Calculated properties

1. Y₅Al₃ [I4/mcm]: r2SCAN formation energy -0.37 eV/atom
2. BiSbTe₃ [P2₁/m]: r2SCAN + SOC valence spin splitting 0.00 meV, valence spin splitting coefficient α 0.00 eV Å, conduction spin splitting 0.00 meV, conduction spin splitting coefficient α 0.00 eV Å
3. Ca₄Ni₂RhC₅ [C2/m]: r2SCAN theoretical band gap 0.00 eV
4. Ba₂HfVO₆ [I4/mmm]: r2SCAN+U electron density of states mass 2.1 m_e, effective density of conduction states at 300 K 7.7e+19 per cm³, distance to the next conduction band of its spin 0.13 eV, hole mass 5.0 m_e, hole density of states mass 5.1 m_e, effective density of valence states at 300 K 2.9e+20 per cm³
5. Sr₃Mg₂Cu₂As₄ [P-3m1]: r2SCAN shifted to the HSE06 gap theoretical onset above band gap 0.29 eV, onset of direct absorption at 10 per μm 2.48 eV, direct absorption at 589 nm 7.0 per μm, efficiency of an ideal solar cell 0.5 μm thick by direct absorption 22.8 %
6. Y₂IrSi [P2₁/m]: r2SCAN mean Bader basin volume (Y) 16.2 Å³, mean Bader basin volume (Ir) 31.3 Å³, mean Bader basin volume (Si) 24.8 Å³
7. UCoAs₂ [P4/nmm]: r2SCAN band centre from the Fermi level (filled shells, As 4s) -11.29 eV, electrons per atom (filled shells, As 4p) 3.4, band centre from the Fermi level (filled shells, As 4p) -3.59 eV
8. EuGdMg₂ [P4/mmm]: r2SCAN theoretical band gap 0.00 eV